DFT results

compound	space group	case	functional	remark	result
alpha-gallia	#167	Zn interstitial	DD-RSH-CAM	-	nearest-neighbour Zn–O distance, charge state +2 2.03 Å
tetragonal lead titanium oxide	#99	Zn interstitial	DFT (r2SCAN)	-	nearest-neighbour Zn–O distance, charge state +2 1.97 Å; nearest-neighbour Zn–O distance, charge state +1 1.97 Å
monoclinic zirconium oxide	#14	Zn substituting for Zr	DD-RSH-CAM	this charge state isn't settled	nearest-neighbour Zn–O distance, charge state -2 2.02 Å; zinc displacement from the lattice site in the -2 charge state 0.14 Å
sapphire (aluminium oxide)	-	Zn substituting for Al	hybrid DFT (HSE06)	-	nearest-neighbour Zn–O distance, charge state +1 1.92 Å; zinc displacement from the lattice site in the +1 charge state 0.03 Å; nearest-neighbour Zn–O distance, charge state 0 1.93 Å; zinc displacement from the lattice site in the 0 charge state 0.06 Å
orthorhombic ordered Hf0.5Zr0.5O2	#65	Zn substituting for Hf	hybrid DFT (HSE06)	this charge state isn't settled	nearest-neighbour Zn–O distance, charge state +1 1.91 Å; zinc displacement from the lattice site in the +1 charge state 0.53 Å; nearest-neighbour Zn–O distance, charge state -2 2.10 Å; zinc displacement from the lattice site in the -2 charge state 0.01 Å
cubic Sc2O3	Ia-3	interstitial Zn	hybrid DFT (HSE06)	-	nearest-neighbour Zn–O distance, charge state +2 2.08 Å; nearest-neighbour Zn–O distance, charge state 0 2.03 Å; nearest-neighbour Zn–O distance, charge state -2 1.93 Å